Simulation summary

crystal  case  functional  remark  result
a-La2Si2O7  one Ne atom, diffusion bottleneck in a single cell, its center 1.87 Å from the closest atom of the guest-free glass, closest contact d(Ne–O) = 2.37 Å  r2SCAN+rVV10  not checked against measurements; a learned potential made the glass; bonds of the glass change; the gas only turns or shifts at the saddle; the top is approximate, as no saddle converged  activation energy of permeability (peak of the lowest-barrier path across the glass, gas-phase reference) 1.37 eV; zero-point contribution to the permeation barrier 0.03 eV
Si36O75H6 model of amorphous SiO2 with a 1:6 OH-to-Si ratio  one CO2 molecule, at one cell's bottleneck, in a ring of 11 Si and 11 O atoms, centred 1.91 Å from the nearest atom of the undisturbed glass, closest contact O to H 2.18 Å  r2SCAN+rVV10  not checked against measurements; the glass is a bond-switching model  activation energy of permeability (peak of the lowest-barrier path across the glass, gas-phase reference) 0.88 eV; diffusion barrier (highest point on the lowest-barrier path through the glass, relative to the lowest-energy site) 1.28 eV; zero-point contribution to the permeation barrier 0.05 eV
a-Y2O3  one H2 molecule  r2SCAN+rVV10  not checked against measurements; a learned potential made the glass; for the intact gas, which may also react with the glass; in some cells counted from a lower form of the glass, or a lower path may be missing  activation energy for permeation, from the gas phase to the top of the easiest path through the glass (median of 5 cells) 1.55 eV; zero-point-corrected permeation barrier (maximum along the most favorable pathway through the glass, referenced to the isolated gas-phase species, median of 5 simulation cells) 1.73 eV; median diffusion barrier over 5 cells (highest point on the lowest-barrier path through the glass, relative to the lowest-energy site) 1.48 eV; ZPVE-corrected diffusion energy barrier (top of the easiest percolation path through the glass, lowest-energy site taken as zero, median over 5 cells) 1.53 eV
a-As2Se3  one CO molecule, diffusion bottleneck in a single cell, its center 2.24 Å from the closest atom of the guest-free glass, closest contact d(C–As) = 2.77 Å  rev-vdW-DF2 on r2SCAN+rVV10 geometries  not checked against measurements; a learned potential made the glass; one of the path's saddles is unconfirmed, so the barrier may be too low; a lower path may be missing  activation energy of permeability (peak of the lowest-barrier path across the glass, gas-phase reference) 0.76 eV; diffusion barrier (highest point on the lowest-barrier path through the glass, relative to the lowest-energy site) 0.88 eV
amorphous ZrO2  one triplet O2 molecule, at one cell's bottleneck, in a ring of 4 Zr and 4 O atoms, centred 1.43 Å from the nearest atom of the undisturbed glass, closest contact O to O 2.07 Å  rev-vdW-DF2 on r2SCAN+rVV10 geometries  not checked against measurements; a learned potential made the glass; the search can miss sites where the gas takes an electron or reacts; for the intact gas, which may also react with the glass; the gas is partly an ion, which semilocal DFT favours; some of the gas's spin passes to the glass; a lower path may be missing  activation energy of permeability (peak of the lowest-barrier path across the glass, gas-phase reference) 3.50 eV; diffusion barrier (highest point on the lowest-barrier path through the glass, relative to the lowest-energy site) 2.74 eV
amorphous MgSiO3  one He atom, at one cell's bottleneck, in a ring of 1 Mg, 4 Si and 5 O atoms, centred 1.71 Å from the nearest atom of the undisturbed glass, closest contact He to O 2.12 Å  r2SCAN on r2SCAN+rVV10 geometries  not checked against measurements; a learned potential made the glass  activation energy of permeability (peak of the lowest-barrier path across the glass, gas-phase reference) 1.05 eV; diffusion barrier (highest point on the lowest-barrier path through the glass, relative to the lowest-energy site) 0.97 eV
a-TiSi2O6  one Kr atom  r2SCAN+rVV10  not checked against measurements; a learned potential made the glass  activation energy for permeation, from the gas phase to the top of the easiest path through the glass (median of 5 cells) 1.97 eV; zero-point-corrected permeation barrier (maximum along the most favorable pathway through the glass, referenced to the isolated gas-phase species, median of 5 simulation cells) 1.99 eV
a-SnO2  one H2O molecule, at one cell's bottleneck, in a ring of 5 Sn and 5 O atoms, centred 0.96 Å from the nearest atom of the undisturbed glass, closest contact H to O 1.33 Å  r2SCAN+rVV10  not checked against measurements; a learned potential made the glass; bonds of the glass change; for the intact gas, which may also react with the glass; the barrier is only a lower bound for its path  activation energy of permeability (peak of the lowest-barrier path across the glass, gas-phase reference) 2.49 eV; diffusion barrier (highest point on the lowest-barrier path through the glass, relative to the lowest-energy site) 3.20 eV; zero-point contribution to the permeation barrier 0.11 eV
a-GeS2  one CH4 molecule, diffusion bottleneck in a single cell, its center 2.38 Å from the closest atom of the guest-free glass, closest contact d(H–S) = 2.37 Å  r2SCAN+rVV10  not checked against measurements; a learned potential made the glass; the top is approximate, as no saddle converged  activation energy of permeability (peak of the lowest-barrier path across the glass, gas-phase reference) 0.85 eV; diffusion barrier (highest point on the lowest-barrier path through the glass, relative to the lowest-energy site) 1.08 eV; zero-point contribution to the permeation barrier 0.09 eV
a-Sc2O3  one triplet O2 molecule  r2SCAN on r2SCAN+rVV10 geometries  not checked against measurements; a learned potential made the glass; the search can miss sites where the gas takes an electron or reacts; for the intact gas, which may also react with the glass; may be too low, as a cell with no path isn't counted; in some cells what the saddle joins is unconfirmed, or the gas is partly an ion, which semilocal DFT favours, or some of the gas's spin passes to the glass, or a lower path may be missing, or the top is approximate, as no saddle converged, or one of the path's saddles is unconfirmed, so the barrier may be too low  activation energy for permeation, from the gas phase to the top of the easiest path through the glass (median of 4 cells) 4.15 eV; median diffusion barrier over 4 cells (highest point on the lowest-barrier path through the glass, relative to the lowest-energy site) 2.64 eV
a-Na2Si2O5  one H2 molecule, at one cell's bottleneck, in a ring of 2 Na, 5 Si and 7 O atoms, centred 1.1 Å from the nearest atom of the undisturbed glass, closest contact H to O 2.15 Å  r2SCAN on r2SCAN+rVV10 geometries  not checked against measurements; a learned potential made the glass; bonds of the glass change; one of the path's saddles is unconfirmed, so the barrier may be too low  activation energy of permeability (peak of the lowest-barrier path across the glass, gas-phase reference) 0.51 eV; diffusion barrier (highest point on the lowest-barrier path through the glass, relative to the lowest-energy site) 0.56 eV